{"formula": "rhombohedral LaAlO3", "sg": "R-3c", "case": "Si on Al's site next to a vacancy of La, in its lowest form at each charge", "xc": "DFT-HSE06", "remark": "rough, as the host's stress is far from linear; the supercell may bias an open shell's anisotropy; not checked against measurements", "rate of change of the formation energy with equibiaxial tensile strain in (001), charge -1, Fermi level at the top of the valence band [meV/%]": 165, "minimum ∂E_form/∂ε over orientations, uniaxial tension along [100] with lateral relaxation, charge state -1, Fermi level at Ev [meV/%]": -20, "upper limit over orientations of the formation energy vs. tensile strain slope, uniaxial stress along [100], charge -1, Fermi energy at the valence band edge [meV/%]": 69}
{"formula": "CaF2", "sg": "Fm-3m", "case": "interstitial F next to interstitial F, in its lowest form at each charge", "xc": "DFT-r2SCAN", "remark": "the spin is unsure; the supercell may bias an open shell's anisotropy; not checked against measurements", "lowest (most negative or least positive) strain derivative of the formation energy among defect orientations, (001) biaxial tension, charge state +1, Fermi level at the valence band maximum [meV/%]": -160, "(dE_f/dε_∥)_max over orientations, (001) biaxial strain, tension positive, q = +1, EF = E_VBM [meV/%]": -137, "minimum ∂E_form/∂ε over orientations, uniaxial tension along [110] with lateral relaxation, charge state +1, Fermi level at Ev [meV/%]": -50, "upper limit over orientations of the formation energy vs. tensile strain slope, uniaxial stress along [110], charge +1, Fermi energy at the valence band edge [meV/%]": -23}
{"formula": "HfZrO4", "sg": "Pc, No. 7", "case": "Sr replacing Hf next to Ti replacing Hf, chemically ordered alloy, most stable configuration at every charge state", "xc": "DFT-HSE06", "remark": "the pair may not be bound; the supercell may bias an open shell's anisotropy; not checked against measurements", "rate of change of the formation energy with equibiaxial tensile strain in (001), charge -4, Fermi level at the top of the valence band [meV/%]": -244, "rate of change of formation energy with axial tensile strain, stress applied along [100] only, charge -4, electron chemical potential at the valence band maximum [meV/%]": 2}
{"formula": "hafnon (HfSiO4)", "case": "Ni replacing Hf, ground-state structure at each charge state q", "xc": "DFT-r2SCAN", "remark": "the supercell may bias an open shell's anisotropy; not checked against measurements", "slope of the defect formation energy versus biaxial strain in the (001) plane (tensile positive) for charge state 0 [meV/%]": 81, "minimum ∂E_form/∂ε over orientations, uniaxial tension along [100] with lateral relaxation, charge state 0 [meV/%]": 3, "dE_f/dε for uniaxial stress ∥ [100] (ε > 0 in tension, q = 0, max. over orientations) [meV/%]": 74}
{"formula": "α-quartz SiO2", "sg": "P3_221, No. 154", "case": "Ga replacing Si next to S replacing O, ground-state structure at each charge state q", "xc": "DFT-HSE06", "remark": "the supercell may bias an open shell's anisotropy; not checked against measurements", "slope of the defect formation energy versus biaxial strain in the (001) plane (tensile positive) for charge state 0 [meV/%]": -94, "minimum ∂E_form/∂ε over orientations, uniaxial tension along [100] with lateral relaxation, charge state 0 [meV/%]": -78, "dE_f/dε for uniaxial stress ∥ [100] (ε > 0 in tension, q = 0, max. over orientations) [meV/%]": -12}
{"formula": "corundum (Al2O3)", "case": "C replacing O next to Y replacing Al, ground-state structure at each charge state q", "xc": "DFT-HSE06", "remark": "the supercell may bias an open shell's anisotropy; not checked against measurements", "slope of the defect formation energy versus biaxial strain in the (001) plane (tensile positive) for charge state 0 [meV/%]": -523, "minimum ∂E_form/∂ε over orientations, uniaxial tension along [100] with lateral relaxation, charge state 0 [meV/%]": -219, "dE_f/dε for uniaxial stress ∥ [100] (ε > 0 in tension, q = 0, max. over orientations) [meV/%]": -152}
{"formula": "monoclinic Ga2O3", "case": "C replacing O next to Fe replacing Ga, ground-state structure at each charge state q", "xc": "DFT-r2SCAN", "remark": "the supercell may bias an open shell's anisotropy; not checked against measurements", "rate of change of the formation energy with equibiaxial tensile strain in (001), charge -1, Fermi level at the top of the valence band [meV/%]": -167, "rate of change of formation energy with axial tensile strain, stress applied along [100] only, charge -1, electron chemical potential at the valence band maximum [meV/%]": -43}
{"formula": "zircon (ZrSiO4)", "case": "La replacing Zr next to Y replacing Zr, ground-state structure at each charge state q", "xc": "DFT-HSE06", "remark": "the supercell may bias an open shell's anisotropy; not checked against measurements", "slope of the defect formation energy versus biaxial strain in the (001) plane (tensile positive) for charge state 0 [meV/%]": -392, "minimum ∂E_form/∂ε over orientations, uniaxial tension along [100] with lateral relaxation, charge state 0 [meV/%]": -188, "dE_f/dε for uniaxial stress ∥ [100] (ε > 0 in tension, q = 0, max. over orientations) [meV/%]": -186}
{"formula": "monoclinic HfO2", "sg": "P21/c", "case": "C on O's site next to Y on Hf's site, in its lowest form at each charge", "xc": "DD-r2SCAN", "remark": "the supercell may bias an open shell's anisotropy; not checked against measurements", "slope of the defect formation energy versus biaxial strain in the (001) plane (tensile positive) for charge state 0 [meV/%]": -260, "slope of defect formation energy vs. axial tensile strain, uniaxial stress in the [100] direction, q = 0 [meV/%]": -121}
{"formula": "monoclinic ZrO2", "sg": "P21/c", "case": "Cl on O's site next to La on Zr's site, in its lowest form at each charge", "xc": "DFT-HSE06", "remark": "the supercell may bias an open shell's anisotropy; unreliable, as a carrier is only weakly bound; not checked against measurements", "rate of change of the formation energy with equibiaxial tensile strain in (001), charge -1, Fermi level at the top of the valence band [meV/%]": -500, "rate of change of formation energy with axial tensile strain, stress applied along [100] only, charge -1, electron chemical potential at the valence band maximum [meV/%]": -116}
{"formula": "rutile SnO2", "sg": "P42/mnm", "case": "Pt on Sn's site, in its lowest form at each charge", "xc": "DD-r2SCAN", "remark": "the supercell may bias an open shell's anisotropy; not checked against measurements", "rate of change of the formation energy with equibiaxial tensile strain in (001), charge +1, Fermi level at the top of the valence band [meV/%]": 120, "rate of change of formation energy with axial tensile strain, stress applied along [100] only, charge +1, electron chemical potential at the valence band maximum [meV/%]": 24}
{"formula": "MgO", "sg": "Fm-3m, No. 225", "case": "B replacing Mg next to Li replacing Mg, ground-state structure at each charge state q", "xc": "HSEsol", "remark": "the supercell may bias an open shell's anisotropy; not checked against measurements", "lowest (most negative or least positive) strain derivative of the formation energy among defect orientations, (001) biaxial tension, charge state +1, Fermi level at the valence band maximum [meV/%]": -21, "(dE_f/dε_∥)_max over orientations, (001) biaxial strain, tension positive, q = +1, EF = E_VBM [meV/%]": -15, "minimum ∂E_form/∂ε over orientations, uniaxial tension along [110] with lateral relaxation, charge state +1, Fermi level at Ev [meV/%]": -38, "upper limit over orientations of the formation energy vs. tensile strain slope, uniaxial stress along [110], charge +1, Fermi energy at the valence band edge [meV/%]": 23}